DFT results

At the HSE06 level, a Zn dopant on an Al site adjacent to a Be dopant on an Al site (ZnAl–BeAl) in wurtzite AlN (charge +1, spin 3/2, about Cs symmetry, nucleus: Al with 4 N at 1.87 to 1.89 Å, 1.89 Å from the atom with the most spin) (remark: a lower, rearranged state exists; a state with opposed spins is lower; the ground state is unsure; the isotropic part lacks core polarization) shows a ²⁷Al Fermi contact coupling A$_{iso}$ of -7.94 MHz and a ²⁷Al dipolar hyperfine coupling b (A$_∥$ = a$_{iso}$ + 2b) of 0.30 MHz.
According to HSE06, a missing Al atom adjacent to a Hf dopant on an Al site (VAl–HfAl) in corundum (Al$_2$O$_3$) (charge -1, spin 1/2, about C1 symmetry, nucleus: Al with 6 O at 1.83 to 1.96 Å, 1.87 Å from the atom with the most spin) (remark: the isotropic part lacks core polarization) has a ²⁷Al Fermi contact coupling A$_{iso}$ of -24.4 MHz and a ²⁷Al dipolar hyperfine coupling b (A$_∥$ = a$_{iso}$ + 2b) of 1.25 MHz.